{"compound": "gaseous IrMe2", "system": "name: dimethyliridium", "method": "binary-encounter-Bethe (BEB) theory on Hartree-Fock orbitals with an ωB97M-V threshold", "remark": "not checked against measurements; Hartree-Fock's electronic state may differ from DFT's", "peak electron-impact total ionization cross section (TICS) [Å²]": 12.8, "peak position of the electron-impact ionization cross section [eV]": 72}
{"compound": "reaction Ru(cymene)(chd)(g) + 32 N2O(g) → Ru(s) + 16 CO2(g) + 11 H2(g) + 32 N2(g)", "system": "chd: 1,3-cyclohexadiene, cymene: p-cymene", "method": "ωB97M(2) with measured sublimation enthalpies", "remark": "the same calculation in ωB97M-V missed its lab check", "enthalpy of reaction at 298 K [eV]": -93.21}
{"compound": "gaseous GeHI2⁺", "system": "cation of: diiodogermyl radical", "method": "ωB97M-V//ωB97X-D3(BJ)", "spin multiplicity of the ground state": 1}
{"compound": "hydroxyl-terminated alpha-Al₂O₃ (0001) (15.3 bridging OH per nm²) at a HF coverage of 2.9 per nm²", "system": "removal of one surface atom as AlF3(g), cell area 1.37 nm²", "method": "HSE06//r2SCAN+rVV10", "remark": "not checked against measurements; a rebuilt layer, which a real surface needn't reach; an upper bound", "energy cost of removal at the easiest site found, with any ligands abstracted from the surface [eV]": 6.96}
{"compound": "a-SiO₂ surface, OH coverage 4.1 nm⁻²", "system": "reaction O-H* + (O)2GaMe* → (O)3Ga* + CH4 (later ligand exchange; following O-H* + GaMe3 → O-GaMe2* + CH4 and then O-H* + O-GaMe2* → (O)2GaMe* + CH4; the grafted Ga is bonded to two O of the surface), surface supercell of 1.45 nm²", "method": "ωB97M-V//r2SCAN+rVV10 with a CCSD(T) cluster correction", "remark": "not checked against measurements; may be largely strain; one patch of a glass that a learned potential made", "reaction energy with products at infinite separation [eV]": 1.44, "reaction energy with products still adsorbed [eV]": 1.19, "energy cost of desorbing the gaseous product from the surface [eV]": 0.24}
{"compound": "In-Ga-O in the amorphous phase (In:Ga at. ratio 1:1)", "system": "O atom (bonded to 3 In and 1 Ga; 2.65 Å from the defect) at an O vacancy holding one H (charge -1; as H on metal; the missing O was bonded to 3 In and 1 Ga; nearest metals Ga at 1.7 Å, In at 1.8 Å, In at 2.5 Å, Ga at 3.6 Å and Ga at 3.7 Å)", "method": "r²SCAN", "remark": "not checked against measurements; a learned potential made the glass; metals trap two of the electrons, and in HSE06 such forms are almost never as stable as charge +1; without the cell's charged background, about 0.2 eV higher per unit of positive charge; with the core hole its sign may differ", "O 1s binding energy shift in the initial-state approximation, relative to the O mean in the pristine film [eV]": -0.01, "initial-state O 1s core-level binding energy shift relative to the same atom in the defect-free structure [eV]": -0.06}
{"compound": "TS2 for cleavage of the Si–O bond of the SiO₂ model cluster Si(OSiH₃)(OH)₂-OSiH₃ by HF in water", "system": "6 further explicit waters, etchant at 1 mol/L, associative path; at this point: 2 H transfers", "method": "B3LYP-D4/C-PCM", "Si(central)–O(leaving) bond length [angstrom]": 1.867, "magnitude of the imaginary vibrational frequency [cm⁻¹]": 581}
{"compound": "HfP₂", "space_group": "Pnma", "system": "r2SCAN-optimized geometry with lattice parameters b < a < c", "method": "r²SCAN", "vF (Fermi-surface average) [×10⁵ m/s]": 5.33}
{"compound": "aqueous species Zn(CH₃O₃S)(H₂O)₅⁺", "system": "octahedral, singlet, ligand bound by 1 sulfuryl O; ligand, in any protonation state: methanesulfonate", "method": "B3LYP-D4/C-PCM with no outer waters", "bond length from Zn to the ligand's sulfuryl O [Å]": 2.120, "shortest Zn–O(water) distance [angstrom]": 2.120, "maximum Zn–O distance to coordinated water [angstrom]": 2.139}
{"compound": "[Fe(CN)₃(H₂O)₃](aq)", "system": "octahedral, doublet, ligand bound by 3 C; ligand, in any protonation state: cyanide", "method": "ωB97M-V/SMD//B3LYP-D4 with no outer waters", "lowest Wiberg bond order from Fe to the ligand's C": 0.63, "highest Wiberg bond order from Fe to the ligand's C": 0.64, "smallest Fe–O(water) Wiberg bond index (WBI)": 0.22, "maximum iron–water bond order (Wiberg)": 0.23}
{"compound": "Si-terminated hexagonal MoSi₂(10-11) with adsorbed CNH₂", "method": "rev-vdW-DF2", "adsorbate net charge from Bader charge analysis [e]": -0.70, "ΔWF on adsorption, 1.07 nm² per adsorbate [eV]": -0.83, "highest harmonic vibrational frequency of the adsorbate [cm⁻¹]": 3455}
{"compound": "reaction Zn(Me-amd)(C2H5)* → Zn(Me-amd)* + C2H5* on Ir(111)", "system": "Me-amd: N,N'-dimethylacetamidinate", "method": "harmonic transition-state theory on r2SCAN+rVV10//rev-vdW-DF2", "remark": "the same calculation in rev-vdW-DF2 missed its lab check on barriers; an earlier saddle may be higher", "log10 of the rate constant of the forward reaction in s⁻¹ at 200 °C": 9.9, "log10 of the rate constant of the forward reaction in s⁻¹ at 300 °C": 10.4, "log10 of the rate constant of the forward reaction in s⁻¹ at 400 °C": 10.6, "base-10 logarithm of the per-site reverse rate constant in s⁻¹ at 300 °C and unit coverages": 6.0, "base-10 logarithm of the reactive sticking coefficient at 300 °C": 0.0}
{"compound": "fluorinated wurtzite ZnO (10-10) surface with an F coverage of 11.9 nm⁻²", "system": "reaction Zn* + PEt3(g) → Zn(PEt3)* at a top Zn atom (originally bonded to 4 F and 1 O), cell area 1.34 nm²", "method": "rev-vdW-DF2//r2SCAN+rVV10", "remark": "not checked against measurements; a state may be metastable; the surface is metastable, as it has a lower form", "energy change on ligand uptake [eV]": -1.41}
{"compound": "180-degree domain wall lying in (010) in ferroelectric Pca21 HfO₂", "system": "with the tetragonal pattern reversed and the polar layers shifted by half a cell, at -3% biaxial strain across the polar axis", "method": "r2SCAN+rVV10", "remark": "not checked against measurements; the cell's two walls differ", "domain wall formation energy (DWE) [mJ/m²]": 338.4, "rigid-wall hopping barrier for one step, O staying in its cation tetrahedron [mJ/m²]": 339.0, "lattice depinning field of a rigid domain wall at 0 K for the path keeping oxygen in its cation tetrahedron [MV/cm]": 12}
{"compound": "isolated Al⁰–Sc⁰ atom pair", "system": "putative electronic ground state", "method": "scalar-relativistic r2SCAN", "HOMO energy at 1 Å [eV]": -2.84, "HOMO energy at 1.1 Å [eV]": -2.71, "HOMO energy at 1.2 Å [eV]": -3.21, "HOMO energy at 1.3 Å [eV]": -3.32, "HOMO energy at 1.4 Å [eV]": -3.36, "HOMO energy at 1.5 Å [eV]": -3.32}
{"compound": "an interstitial O2 molecule in amorphous In-Ga-Zn oxide (In:Ga:Zn = 3:1:1)", "system": "at a site beside a void where it rests at charge 0 as a triplet O2 molecule, with O bonded to In at 2.59 Å, and O bonded to no metal", "method": "HISS", "remark": "a learned potential made the glass; not checked against measurements, and a related check on crystals missed; one site in one model; includes a lasting rearrangement of the glass", "transition level ε(0/2−) measured down from the CBM [eV]": 0.84, "transition level ε(0/−) measured down from the CBM [eV]": 1.07, "transition level ε(−/2−) measured down from the CBM [eV]": 0.62}
{"compound": "gas-phase reaction Al(CH3CH(CH2)CH3)2(iPr-amd) → Al(CH3CH(CH2)CH3)(iPr-amd) + CH3CH(CH2)CH3", "system": "iPr-amd: N,N'-diisopropylacetamidinate", "method": "a collision-limit estimate on PBE0-D3(BJ) with Lindemann falloff", "remark": "not checked against measurements", "log10 of the upper limit to the rate constant in s⁻¹ at 300 °C in 100 Pa of N₂": -8.6}
{"compound": "a-In-Ga-Zn-O (In:Ga:Zn = 5:1:3) containing an O_i defect", "system": "at a site where it rests at charge 0 as a peroxide ion, with O bonded to In at 2.17 Å, In at 2.21 Å, and O bonded to Zn at 2.00 Å, Zn at 2.07 Å, Zn at 2.19 Å", "method": "r²SCAN", "remark": "a learned potential made the glass; not checked against measurements, and a related check on crystals missed; one site in one model", "transition level ε(0/2−) measured from the VBM [eV]": 0.29}
{"compound": "ferroelectric orthorhombic phase of HfO₂ with 25% Zr on cation sites, the dopants filling neighbouring cation layers perpendicular to [010] one after another", "system": "fully relaxed Hf₂₄Zr₈O₆₄ supercell", "method": "r2SCAN+rVV10", "effective coordination number of zirconium": 6.8, "mean bond distance of Zr to its bonded neighbours [angstrom]": 2.145, "effective coordination number of hafnium": 6.8, "mean bond distance of Hf to its bonded neighbours [angstrom]": 2.133, "effective coordination number of oxygen": 3.4, "mean bond distance of O to its bonded neighbours [angstrom]": 2.134}
{"compound": "amorphous InGaZnO4", "system": "O atom (bonded to 1 In, 2 Ga and 1 Zn; 2.60 Å from the defect) at an O vacancy holding one H (charge +1; as H on metal; the missing O was bonded to 1 In, 1 Ga and 1 Zn; nearest metals Zn at 2.0 Å, Ga at 2.0 Å, In at 2.5 Å, Ga at 2.7 Å and Ga at 3.1 Å)", "method": "LAK on r2SCAN geometries", "remark": "such values missed their lab check; a learned potential made the glass", "C_Q(¹⁷O) [MHz]": 3.06}
{"compound": "diamond cubic Si", "system": "Hᵢ, net magnetization 1 μB (q = 0), 0 μB (q = -1), metastable geometry for q = 0", "experiment": "Si (Fd-3m): defect level above the valence band = 0.48 eV (for H, acceptor level (0/-), interstitial atomic hydrogen), defect level below the conduction band = 0.6 eV (for H, acceptor, tetrahedral interstitial site, capacitance transient)", "method": "HSE", "remark": "one charge is never the lowest (negative U)", "transition level ε(0/−) measured from the VBM [eV]": 0.48, "transition level ε(0/−) measured down from the CBM [eV]": 0.66}
{"compound": "gas-phase dissociative electron attachment e⁻ + AuMe(CO) → Au(CO)⁻ + CH3", "method": "ωB97M-V//ωB97X-D3(BJ)", "remark": "not checked against measurements", "thermodynamic threshold energy at 0 K [eV]": 1.96}
{"compound": "F_O defect in a-In-Ga-Zn-O with a cation ratio of In:Ga:Zn = 2:3:1", "system": "mean over sites, EF = Ec, versus ½F₂ and ½O₂", "method": "HSE", "remark": "a learned potential made the glass; not checked against measurements", "formation energy at charge +1 [eV]": -0.63}
{"compound": "amorphous phase of In-Ga-Zn-O with 4:2:3 cation stoichiometry", "system": "O atom (bonded to 4 In; 3.71 Å from the defect) at an O vacancy (charge 0; the missing O was bonded to 1 In and 2 Ga; nearest metals Ga at 1.5 Å, In at 1.7 Å, Ga at 2.9 Å, In at 3.0 Å and Zn at 3.2 Å)", "method": "r²SCAN", "remark": "not checked against measurements; a learned potential made the glass; with the core hole its sign may differ", "O 1s binding energy shift in the initial-state approximation, relative to the O mean in the pristine film [eV]": -0.13, "initial-state O 1s core-level binding energy shift relative to the same atom in the defect-free structure [eV]": -0.30}